Computed values

Pd2Si (P-62m), interstitial Sn
functional: r2SCAN
partial charge on tin from Bader analysis: 0.72 e
Sn magnetic moment: 0 μ_B
defect relaxation volume: 24.8 Å3
shortest Sn-Pd interatomic distance: 2.54 angstrom
shortest Sn-Si interatomic distance: 2.92 angstrom